Calculated properties

* zinc cobaltite (Fd-3m, #227): vdW-DF2 lattice constant a 8.325 Å; vs measured: a = 8.047 Å (spinel)